DFT results

At the HSE06 hybrid DFT level, ordered Rb0.5Li0.5Br(100) in Cmcm, #63 (terminated by RbLiBr2 over RbLiBr2, from the bulk band edges) shows an electron affinity of 1.46 eV. At the HSE06 hybrid DFT level, the (010) surface of AgInTeS in Cc (ending in InTeS over Ag, from the bulk band edges) shows an electron affinity of 4.65 eV. At the HSE06 hybrid DFT level, the (110) surface of α-ZnP2O6 in C2/c (ending in O over P, from the bulk band edges) shows an electron affinity of 4.41 eV. According to r2SCAN+rVV10, Cs3AsSe4(011) in Pnma, #62 (terminated by Se over Cs, from the bulk band edges) has an electron affinity of 3.11 eV. According to r2SCAN meta-GGA, MgBa2SeO6(210) in Fm-3m, #225 (terminated by a half layer of Ba2O2 over O, from the bulk band edges) has an electron affinity of 3.29 eV. At the HSE06 hybrid DFT level, Bi3SbSe3(001) in P2_1/m, #11 (terminated by SbSe over 2 Bi, from the bulk band edges) shows an electron affinity of 4.23 eV. According to r2SCAN meta-GGA, AgSrTeF(101) in P4/nmm, #129 (terminated by Sr over AgF, from the bulk band edges) has an electron affinity of 1.56 eV. According to r2SCAN meta-GGA, the (20-1) surface of BiO2 in C2/c (ending in half a plane of Bi over 2 O, from the bulk band edges) has an electron affinity of 4.38 eV. According to r2SCAN+U, MnSrF6(01-12) in R-3m, #166 (terminated by F over 2 F, from the bulk band edges) has an electron affinity of 5.75 eV. According to HSE06 hybrid DFT, CrCaSrF7(010) in Pnma, #62 (terminated by F over F and SrCaCrF3, from the bulk band edges) has an electron affinity of 2.56 eV. At the r2SCAN meta-GGA level, α-SrSiO3(10-1) (terminated by O over Sr, from the bulk band edges) shows an electron affinity of 1.88 eV. At the r2SCAN meta-GGA level, the (105) surface of Ba3In2O5F2 in I4/mmm (ending in half a plane of BaIn2O2 over Ba, from the bulk band edges) shows an electron affinity of 0.98 eV. According to r2SCAN meta-GGA, Gd2GeO5(10-1) in P2_1/c, #14 (terminated by O over O and O, from the bulk band edges) has an electron affinity of 2.15 eV. At the r2SCAN meta-GGA level, Ru7Ba2O18(010) in P-1, #2 (terminated by a half layer of RuO2 over O, from the bulk band edges) shows an electron affinity of 5.37 eV. At the HSE06 hybrid DFT level, Ru2PtBa6O12Cl2(01-11) in P-3m1, #164 (terminated by O over Ba and BaO2Cl, from the bulk band edges) shows an electron affinity of 2.02 eV. At the HSE06 hybrid DFT level, Rb4P2S6·6H2O(100) in P2_1/c, #14 (terminated by a half layer of H over H, O, H, O, H, a half layer of H and Rb, from the bulk band edges) shows an electron affinity of 0.42 eV.